Computed values

PdCoFe2 (space group P4/mmm, No. 123) by SevenNet-0 (machine-learned potential) → V/N 13 Å³ per atom
HgMg3STe3 (space group P3m1, No. 156) by PET-MAD-S 1.6 (machine-learned potential) → V/N 31 Å³ per atom
ordered Hf0.75Ti0.25Te2 (space group P2/m, No. 10) by PBE+D3(BJ) → V/N 28 Å³ per atom
Ni2HfSi2 (space group I4/mmm, No. 139) by revPBE → V/N 14 Å³ per atom